Task: estimate the r2SCAN+D3(BJ) result for monoclinic LiH₄PCO₃ (P2₁/c, no. 14) (-1.2% axial strain in the [010] direction).
Answer: energy relative to the unstrained cell 0.178 meV/atom and uniaxial stress, positive in tension -0.447 GPa

Q: What does TM give for InN (P42/mnm) (-0.5% biaxial strain in the (001) plane)?
A: The energy relative to the unstrained cell is 0.438 meV/atom and the mean in-plane stress, positive in tension is -0.686 GPa.

Task: estimate the r2SCAN+D3(BJ) result for tetragonal AgCu₃Zn₄ (P4/mmm, no. 123) (-0.75% axial strain in the [001] direction) (remark: doubtful: the k-mesh, or the interpolation on it, may be too coarse).
Answer: energy relative to the unstrained cell 0.174 meV/atom and uniaxial stress, positive in tension -0.672 GPa

Q: What does SevenNet-l3i5 (machine-learned potential) give for tetragonal AgSc₄AlSe₈ (P4̄2m, no. 111) (uniaxial ε_[100] = +2.4%, ε_⊥ = 0)?
A: The energy relative to the unstrained cell is 1.340 meV/atom and the uniaxial stress, positive in tension is 0.612 GPa.